Simulation summary

| compound | symmetry | system | functional | result |
|---|---|---|---|---|
| Sr2N2S | C2/c | - | PET-OMat-S (machine-learned potential) | formation energy -1.15 eV per atom |
| Cu3IrIn8 | Pm-3m | at a pressure of 3 GPa | PBEsol | volume 19.9 Å³ per atom |